Within HSE06 on r2SCAN+rVV10 geometries, a T-phase (P42/nmc) Hf$_{0.5}$Zr$_{0.5}$O$_{2}$ (112) film with 8 layers of metal ions and vacuum on both sides (indexed using lattice parameters 3.6, 3.6 and 5.2 Å, Hf planes alternating with Zr planes, 1 O-to-NH exchange(s) per 37 Å² on each of the two surfaces) (remark: not checked against measurements) is found to have a bulk energy of the parent phase with respect to monoclinic P21/c bulk of 124.8 meV per cation.
a polar o-phase (Pca21) ZrO$_{2}$ (001) film with 2 layers of metal ions and vacuum on both sides (polar axis along c, bare slab, optimized in-plane lattice constants, areas and face labels from the as-cut cell and its polarization) was studied in r2SCAN+rVV10 (remark: not checked against measurements), where its bulk energy of the parent phase with respect to monoclinic P21/c bulk equals 34.8 meV per cation.
Within HSE06 on r2SCAN+rVV10 geometries, a T-phase (P42/nmc) HfO$_{2}$ (110) film with 6 layers of metal ions and vacuum on both sides (Miller indices referred to a 3.6 × 3.6 × 5.2 Å cell, 1 HF adsorbed per 26 Å² surface cell on each side) (remark: not checked against measurements) is found to have a bulk energy of the parent phase with respect to monoclinic P21/c bulk of 154.7 meV per cation.